DFT results

## AlNi₆Si in No. 187
r2SCAN results
cell volume per atom: 10.7 Å^3/atom